Computed values

Compound & Symmetry & Theory & Result \\
\hline
monoclinic Sr2Ti6O11N2 & #8 & r2SCAN & nearest neighbours (Ti–O) 1.76 Å; nearest neighbours (Ti–N) 1.80 Å; nearest neighbours (Sr–O) 2.54 Å \\
monoclinic double perovskite Sr2LuTaO6 & - & r2SCAN & volume 14 Å³ per atom \\
Heusler LiAg2Sn & #225 & r2SCAN & bulk modulus 69 GPa \\
tetragonal CaRu2Ge2 & #139 & r2SCAN & nearest neighbours (Ru–Ge) 2.42 Å; nearest neighbours (Ca–Ru) 3.27 Å \\
trigonal CoFeSbO6 & #163 & HSE06 & sizes of the largest moments within atomic spheres (Fe) 4.11 μB; sizes of the largest moments within atomic spheres (Co) 1.04 μB \\
triclinic MgIn2VO6 & #1 & r2SCAN+U & volume 11 Å³ per atom \\
monoclinic Zr6C2O3N & #12 & r2SCAN & colour CIELAB (L*) 87; colour CIELAB (a*) -2; colour CIELAB (b*) 7; colour CIELAB (C*) 7 \\
monoclinic CaMnB2O5 & #14 & r2SCAN+U & electron density of states mass 0.54 m_e; effective density of conduction states at 300 K 9.9e+18 per cm³; distance to the next conduction band of its spin 0.52 eV; hole mass 7.1 m_e; hole density of states mass 7.2 m_e; effective density of valence states at 300 K 4.9e+20 per cm³ \\
monoclinic RaBOF3 & #14 & r2SCAN & theoretical least direct gap 7.52 eV; theoretical band gap with spin-orbit coupling 7.40 eV \\
monoclinic K2PuBr2Cl4 & #12 & r2SCAN+rVV10 & theoretical least direct gap 1.15 eV; theoretical band gap with spin-orbit coupling 1.00 eV \\
monoclinic C2H6N4S & #15 & r2SCAN+rVV10 & electrons per atom (filled shells, S 3p) 4.5; band centre from the valence band top (filled shells, S 3p) -1.21 eV \\
Cs5Eu2F13 & C2/m & r2SCAN & nearest neighbours (Eu–F) 2.17 Å; nearest neighbours (Cs–F) 2.90 Å \\